Calculated properties

- 15R-SiC, (0001) biaxial strain, ε = -1.5%: BLYP electron effective mass 0.38 mₑ [lab value: unstrained SiC (15R, R3m): electron mass = 1 m_e]
- Tl2BrCl [P4/mmm, no. 123]: DFT-PBEsol electron effective mass 0.22 mₑ
- HgZnS2 [Cm, no. 8], ε_[010] = +1.5%, uniaxial: DFT (LDA) electron effective mass 0.08 mₑ
- BiMn2VO7 [Cm], -2% biaxial strain in the (001) plane: LAK electron effective mass 1.43 mₑ